DFT results

Crystal; Space group; System; Theory; Remark; Result
zinc oxide; -; substitutional Au on the Zn site; r2SCAN; -; "distance from the Au atom to its nearest neighbour, O (charge +1) 2.01 Å; displacement of the Au atom from the lattice site (charge +1) 0.61 Å; distance from the Au atom to its nearest neighbour, O (charge 0) 2.04 Å; displacement of the Au atom from the lattice site (charge 0) 0.62 Å; distance from the Au atom to its nearest neighbour, O (charge -1) 2.07 Å; displacement of the Au atom from the lattice site (charge -1) 0.72 Å"
HZO; No. 65; substitutional Au on the Hf site; HSE06; -; "distance from the Au atom to its nearest neighbour, O (charge -3) 2.05 Å; displacement of the Au atom from the lattice site (charge -3) 1.03 Å"
rutile SnO2; P42/mnm; Au on Sn's site; HSE06; -; "distance from the Au atom to its nearest neighbour, O (charge +1) 2.00 Å; displacement of the Au atom from the lattice site (charge +1) 0.00 Å; distance from the Au atom to its nearest neighbour, O (charge 0) 2.01 Å; displacement of the Au atom from the lattice site (charge 0) 0.00 Å; distance from the Au atom to its nearest neighbour, O (charge -1) 2.13 Å; displacement of the Au atom from the lattice site (charge -1) 0.00 Å"
cubic indium oxide; -; interstitial Au atom; r2SCAN; -; "distance from the Au atom to its nearest neighbour, O (charge +4) 2.06 Å; distance from the Au atom to its nearest neighbour, O (charge +2) 2.02 Å; distance from the Au atom to its nearest neighbour, O (charge +1) 2.02 Å"
alpha-NbO2; I41/a; interstitial Au; r2SCAN; this charge state isn't settled; "distance from the Au atom to its nearest neighbour, O (charge +3) 2.02 Å; distance from the Au atom to its nearest neighbour, O (charge +2) 2.00 Å; distance from the Au atom to its nearest neighbour, O (charge +1) 2.02 Å"